DFT results

Formula & Symmetry & System & Theory & Remark & Result \\
\hline
Al$_{5}$GaN$_{5}$P & Cm, #8 & neutral Va$_{\mathrm{N}}$ center (site 5 of 5), 36-atom cell & DD-r2SCANH & - & calculated widest gap near the Fermi level 1.153 eV; calculated gap between filled and empty levels 1.153 eV; net spin moment of the cell 0.996 μB; largest spin moment on one atom 0.138 μB \\
BiNa$_{3}$ & P$\bar{3}$c1, #165 & (10$\bar{1}$0) facet, 13.5 Å film & DFT-LDA & doubtful: it includes the strain energy of another functional's geometry & surface energy 0.43 J/m² \\